Calculations on P substituting for B in RuB2 (Pmmn) (1 in 16) with PET-OMAD-S (machine-learned potential) yield an energy of substitution of 1.06 eV.

With GGA-PBE, we obtain for a tin atom occupying a titanium lattice site in BaTiO$_{3}$ (#221) (on 1 of 8 sublattice sites) (remark: doubtful: it includes the strain energy of another functional's geometry) an energy of substitution of 4.39 eV.

Calculations on a lead atom occupying a gallium lattice site in Sc$_{2}$InGaN$_{4}$ (#11) (on 1 of 4 sublattice sites) with SevenNet-0+D3(BJ) (machine-learned potential) yield an energy of substitution of 3.01 eV.

With DFT-LDA, we obtain for a sulfur atom occupying an iodine lattice site in AgO$_{4}$I (#121) (on 1 of 4 sublattice sites) (remark: doubtful: it includes the strain energy of another functional's geometry) an energy of substitution of -5.57 eV.

Calculations on an aluminum atom occupying a germanium lattice site (site 2 of 2) in Ge$_{3}$Si$_{7}$ (#8) (on 1 of 9 sublattice sites) with SevenNet-l3i5 (machine-learned potential) yield an energy of substitution of 0.24 eV.

Calculations on a germanium atom occupying a silicon lattice site in MoSiAs (#129) (on 1 of 8 sublattice sites) with MS2 (remark: doubtful: it includes the strain energy of another functional's geometry) yield an energy of substitution of 0.26 eV.

With MACE-MPA-0+D3(BJ) (machine-learned potential), we obtain for a bismuth atom occupying a magnesium lattice site in MgCdTe$_{2}$ (#156) (on 1 of 9 sublattice sites) an energy of substitution of 2.53 eV.

Calculations on Pb substituting for Sc in zinc-blende ScN (F-43m) (1 in 16) with GGA-PBEsol yield an energy of substitution of 5.48 eV.

With GGA-PBE, we obtain for a zinc atom occupying an aluminum lattice site in ScAlO$_{3}$ (#155) (on 1 of 8 sublattice sites) an energy of substitution of 5.65 eV.

Calculations on a phosphorus atom occupying a sulfur lattice site (site 1 of 3) in Mo$_{2}$S$_{3}$Se (#156) (on 1 of 12 sublattice sites) with r²SCAN (remark: doubtful: it includes the strain energy of another functional's geometry) yield an energy of substitution of 1.75 eV.

Calculations on As substituting for Se in MoSeTe (P-3m1) (1 in 8) with r²SCAN (remark: doubtful: it includes the strain energy of another functional's geometry) yield an energy of substitution of 1.30 eV.

Calculations on Sb substituting for Si in α-cristobalite SiO2 (P41212) (1 in 8) with PBE+D3 (remark: doubtful: it includes the strain energy of another functional's geometry) yield an energy of substitution of 6.72 eV.

With GGA-PBE, we obtain for a gallium atom occupying a silicon lattice site (site 2 of 2) in Ge$_{3}$Si$_{3}$N$_{8}$ (#5) (on 1 of 6 sublattice sites) (remark: doubtful: it includes the strain energy of another functional's geometry) an energy of substitution of 2.61 eV.

With PET-OMat-S (machine-learned potential), we obtain for a gallium atom occupying a titanium lattice site (site 1 of 2) in LaTi$_{2}$TaO$_{8}$ (#119) (on 1 of 6 sublattice sites) an energy of substitution of 4.96 eV.

With r²SCAN+rVV10, we obtain for Sb substituting for Nb (next to 4 S and 2 Se) in NbWSSe3 (Pmm2) (1 in 4) (remark: doubtful: the cells may differ in a second way, such as a distortion that only some of them made, so their differences needn't come from the stated change) an energy of substitution of 4.92 eV.

Calculations on a tellurium atom occupying a bromine lattice site in Cs$_{2}$SnBr$_{2}$I$_{4}$ (#139) (on 1 of 8 sublattice sites) with PET-OMat-S (machine-learned potential) yield an energy of substitution of 2.19 eV.

Calculations on a mercury atom occupying an aluminum lattice site in InAlPAs (#25) (on 1 of 8 sublattice sites) with PET-OMat-S (machine-learned potential) yield an energy of substitution of 1.70 eV.

With GGA-PBEsol, we obtain for a boron atom occupying a silicon lattice site (site 1 of 2) in 4H-SiC (#186) (on 1 of 16 sublattice sites) an energy of substitution of 2.40 eV.

Calculations on a silicon atom occupying an arsenic lattice site (next to 3 Al and 1 Ga) in Ga$_{3}$Al$_{2}$P$_{3}$As$_{2}$ (#8) (on 1 of 6 sublattice sites) with GGA-PBE yield an energy of substitution of 1.94 eV.

With GGA-PBEsol, we obtain for an indium atom occupying a silicon lattice site (4-fold site) in ZrCuSi$_{2}$ (#129) (on 1 of 16 sublattice sites) an energy of substitution of 1.70 eV.

With PBE+D3(BJ), we obtain for Li substituting for Zn in Mg2ZnO3 (P2/m) (1 in 8) (remark: doubtful: it includes the strain energy of another functional's geometry) an energy of substitution of -0.16 eV.

Calculations on a phosphorus atom occupying a silicon lattice site (site 3 of 9) in GeSi$_{9}$ (#8) (on 1 of 27 sublattice sites) with GGA-PBEsol yield an energy of substitution of 0.30 eV.

Calculations on Sb substituting for Nb in Hf2Ti2NbN5 (R3m) (1 in 4) with r²SCAN yield an energy of substitution of 6.34 eV.

With SevenNet-0 (machine-learned potential), we obtain for an indium atom occupying a germanium lattice site in GeSi$_{3}$C$_{3}$Sn (#156) (on 1 of 4 sublattice sites) an energy of substitution of 0.23 eV.

Calculations on an antimony atom occupying a germanium lattice site (site 6 of 7) in SnGe$_{7}$ (#160) (on 1 of 28 sublattice sites) with DFT-LDA (remark: doubtful: it includes the strain energy of another functional's geometry) yield an energy of substitution of 0.74 eV.

With PET-OMat-S (machine-learned potential), we obtain for a chlorine atom occupying a sulfur lattice site (site 2 of 3) in Sn$_{2}$S$_{3}$Se (#44) (on 1 of 12 sublattice sites) an energy of substitution of -0.77 eV.

Calculations on a nitrogen atom occupying a carbon lattice site in ScTaC$_{2}$ (#166) (on 1 of 14 sublattice sites) with GGA-PBE (remark: doubtful: it includes the strain energy of another functional's geometry) yield an energy of substitution of -2.17 eV.

Calculations on a tin atom occupying an aluminum lattice site in CdInAlO$_{4}$ (#160) (on 1 of 4 sublattice sites) with GGA-PBE yield an energy of substitution of 4.30 eV.

Calculations on In substituting for Ti in BaSrTiSnO6 (I-4) (1 in 4) with PW91 (remark: doubtful: it includes the strain energy of another functional's geometry) yield an energy of substitution of 7.30 eV.

With DFT-LDA, we obtain for an arsenic atom occupying a sulfur lattice site (next to 3 Ta) in TaMoS$_{4}$ (#187) (on 1 of 16 sublattice sites) (remark: doubtful: it includes the strain energy of another functional's geometry) an energy of substitution of 2.40 eV.

With DFT-LDA, we obtain for an arsenic atom occupying a carbon lattice site (5-fold site) in rhombohedral Al$_{4}$C$_{3}$ (+1.5% biaxial strain in the (0001) plane, 1/12 doping) (remark: doubtful: it includes the strain energy of another functional's geometry) an energy of substitution of 2.32 eV.

Calculations on In substituting for Ge in GeSiO4 (I41md) (1 in 6) with GGA-PBEsol yield an energy of substitution of 3.55 eV.